DFT-PBEsol gives the (11-20) surface of CsNbF6 in R-3 (4.0 Å film) an electron affinity of 3.70 eV. DFT-r2SCAN gives SnGeCSi₅ in Cm, no. 8 a mean interatomic distance between germanium and its 4 nearest neighbouring atoms of 2.450 Å and a mean interatomic distance between carbon and its 4 nearest neighbouring atoms of 2.044 Å. PBE0@PBE predicts that a neutral vacancy on the iodine sublattice in matlockite-type BaFI (24-atom simulation cell) has a theoretical largest eigenvalue gap in the neighborhood of the Fermi level of 3.716 eV, a theoretical electronic gap between occupied and empty levels of 1.456 eV, a total spin moment m_s of the cell of 1 Bohr magnetons and a maximum site-projected spin moment of 0.014 Bohr magnetons. HSE06@PBE predicts that a (001)-oriented surface of rutile hafnia (14.6 Å thick film) has an electron affinity of 1.64 eV. In the lab, HfO2 (phase not stated) shows an electron affinity of 2.5 eV. DFT-PBE predicts that a (112̄0)-oriented surface of layered alpha-lithium aluminum oxide (5.7 Å thick film) has an ionization potential (IP) of 5.99 eV. DFT-PBEsol gives antimony incorporated on the tellurium sublattice in Cd₃TeS₂ in Cm, no. 8 (site fraction 1/6) (remark: doubtful) a substitution energy of 1.89 eV. r2SCAN+rVV10 gives a sheet of WSeTe in P63mc (1 layer) (remark: doubtful) an electron affinity of 3.17 eV. HSE06+D3(BJ) predicts that calcium ruthenium trioxide in Pnma, no. 62 has a maximum site-projected spin moment of 1.175 Bohr magnetons. DFT-PBE predicts that TaSiC₂ in R3m, no. 160 has a lattice parameter along the a axis of 3.212 Å and a length of lattice vector c of 16.70 Å. DFT-r2SCAN predicts that neutral nitrogen in an interstitial position in LuThAl₆ in P6̄m2, no. 187 (24-atom simulation cell) has a greatest distance moved by any host atom of 0.155 Å. r2SCAN+D3(BJ)-ATM gives germanium incorporated on the aluminum sublattice (next to 9 Al and 3 Mo) in MoAl₅ in P1̄, no. 2 (site fraction 1/30) (remark: doubtful: it includes the strain energy of another functional's geometry) a substitution energy of 0.98 eV. DFT-PBEsol gives a neutral vacancy on the antimony sublattice (next to 1 Al and 3 Ga) in Ga₄AlAs₂Sb₃ in R3m, no. 160 (30-atom simulation cell) a mean radial shift ⟨Δr⟩ of the defect's first neighbours (negative if inward) of -0.412 Å and a greatest distance moved by any host atom of 0.717 Å. DFT-r2SCAN gives Ge2SbGaTe5 in P3m1 (remark: doubtful: it includes the strain energy of another functional's geometry) a heat of formation of -0.09 eV atom⁻¹. HSE06@PBE gives a (110)-oriented surface of monoclinic yttrium niobate (9.5 Å thick film) a theoretical E_gap of 5.37 eV. Experiment gives bulk YNbO4 (C2/c) an optical gap of 4.1 eV (absorbance spectrum). DFT-PBEsol gives a (100)-oriented surface of La₄N₂Se₃ in Pnnm, no. 58 (14.4 Å thick film) an ionization potential (IP) of 3.29 eV. PBE+D3(BJ) predicts that sulfur incorporated on the selenium sublattice (next to 1 In and 2 Sb) in InSb₃Se₂Te₄ in P1, no. 1 (site fraction 1/6) has a substitution energy of -0.05 eV.